First-principles data

Compound & System & Functional & Remark & Smallest of the three pseudocubic lattice parameters [angstrom] & Pseudocubic lattice parameter b$_{pc}$, with a$_{pc}$ ≤ b$_{pc}$ ≤ c$_{pc}$ [angstrom] & Longest pseudocubic lattice parameter [angstrom] \\
\hline
Sr/W co-substituted HfO$_2$ (monoclinic, P21/c) with cation fractions of 3.12% and 3.12%, respectively & fully relaxed, single Hf$_{30}$SrWO$_{64}$ SQS & r2SCAN+rVV10 & not checked against measurements & 5.103 & 5.197 & 5.255 \\
orthorhombic Pbcn Hf$_{0.5}$Zr$_{0.5}$O$_2$ & on a (011) polar-phase template at +3% epitaxial strain, in its own energetically favored orientation, one Hf$_{16}$Zr$_{16}$O$_{64}$ quasirandom configuration & r²SCAN & not checked against measurements & 4.831 & 5.425 & 5.690 \\
P42/nmc tetragonal ZrO$_2$, Al on 12.5% of cation sites, compensating O vacancies on 3.12% of O sites & on a (001) polar-phase template at +2% epitaxial strain, in its own energetically favored orientation, one Zr$_{28}$Al$_4$O$_{62}$ quasirandom configuration & GGA-PBEsol & not checked against measurements; the tetragonal cell is distorted, and is tetragonal only on average & 5.001 & 5.120 & 5.329 \\
Pca2₁ HfO$_2$ with 6.25% Gd on cation sites, compensated by vacancies on 1.56% of O sites & on a (001) polar-phase template at -1% epitaxial strain, in its own energetically favored orientation, one Hf$_{30}$Gd$_2$O$_{63}$ quasirandom configuration & r2SCAN+rVV10 & not checked against measurements & 4.986 & 5.110 & 5.198 \\
O-deficient nonpolar orthorhombic HfO$_2$ (Pbcn) with uncompensated vacancies on 3.12% of the O sites & sharing the in-plane lattice of the polar phase's (001) film at -2% biaxial strain, in the orientation where its own energy is lowest, Hf$_{32}$O$_{62}$ computational cell & LDA & not checked against measurements & 4.874 & 5.079 & 5.619 \\
Pbca-ZrO$_2$ (antipolar orthorhombic polymorph) & lattice-matched to the polar phase's (101) plane under -1% biaxial strain, in its own preferred orientation by energy & GGA-PBEsol & not checked against measurements & 5.000 & 5.062 & 5.242 \\
Ge/Ti co-substituted ZrO$_2$ (monoclinic, P21/c) with cation fractions of 6.25% and 6.25%, respectively & fully relaxed, single Zr$_{28}$Ge$_2$Ti$_2$O$_{64}$ SQS & LDA & not checked against measurements & 5.051 & 5.113 & 5.247 \\
antipolar orthorhombic (Pbca) ZrO2 with Sc on 6.25% of the cation sites and V on 6.25% of the cation sites & stress-free, one quasi-random Zr28Sc2V2O64 cell & r2SCAN+rVV10 & not checked against measurements & 5.000 & 5.062 & 5.231 \\
tetragonal (P42/nmc) HfO2 with Sc on 6.25% of the cation sites and V on 6.25% of the cation sites & stress-free, one quasi-random Hf28Sc2V2O64 cell & GGA-PBEsol & not checked against measurements; the tetragonal cell is distorted, and is tetragonal only on average & 5.041 & 5.055 & 5.171 \\
non-polar Pbcn phase of HfO$_2$ with 6.25% of the cations replaced by Sn & on a (001) polar-phase template at -2% epitaxial strain, in its own energetically favored orientation, one Hf$_{30}$Sn$_2$O$_{64}$ quasirandom configuration & r²SCAN & not checked against measurements & 4.927 & 5.150 & 5.742 \\
Pca2₁ Hf$_{0.5}$Zr$_{0.5}$O$_2$ with 3.12% Zn on cation sites, compensated by vacancies on 1.56% of O sites & on a (001) polar-phase template at -2% epitaxial strain, in its own energetically favored orientation, one Zr$_{16}$Hf$_{15}$ZnO$_{63}$ quasirandom configuration & GGA-PBEsol & not checked against measurements & 4.932 & 5.131 & 5.258 \\
Mg/W co-substituted Hf$_{0.5}$Zr$_{0.5}$O$_2$ (monoclinic, P21/c) with cation fractions of 6.25% and 6.25%, respectively & fully relaxed, single Hf$_{14}$Zr$_{14}$Mg$_2$W$_2$O$_{64}$ SQS & LDA & not checked against measurements & 5.052 & 5.138 & 5.209 \\
Pca2₁ ZrO$_2$ with 6.25% Er on cation sites, compensated by vacancies on 1.56% of O sites & on a (111) polar-phase template at -2% epitaxial strain, in its own energetically favored orientation, one Zr$_{30}$Er$_2$O$_{63}$ quasirandom configuration & r2SCAN+rVV10 & not checked against measurements & 5.051 & 5.080 & 5.230 \\
vacancy-compensated La-doped HfO$_2$ (monoclinic, P21/c) with 12.5% La on cation sites and 3.12% vacancies on O sites & on a (001) polar-phase template at +2% epitaxial strain, in its own energetically favored orientation, one Hf$_{28}$La$_4$O$_{62}$ quasirandom configuration & r2SCAN+rVV10 & not checked against measurements & 5.183 & 5.196 & 5.374 \\
substoichiometric polar Pca2_1 Hf$_{0.5}$Zr$_{0.5}$O$_2$ with uncompensated oxygen vacancies occupying 1.56% of the O sublattice & on a (111) polar-phase template at -2% epitaxial strain, in its own energetically favored orientation, one Hf$_{16}$Zr$_{16}$O$_{63}$ quasirandom configuration & LDA & not checked against measurements & 4.968 & 4.969 & 5.151 \\
tetragonal (P42/nmc) HfO2 with Sr on 3.12% of the cation sites, compensating vacancies on 1.56% of the O sites and uncompensated vacancies on 3.12% of the O sites & stress-free, one quasi-random Hf31SrO61 cell & HSE & not checked against measurements; the tetragonal cell is distorted, and is tetragonal only on average & 5.084 & 5.094 & 5.157 \\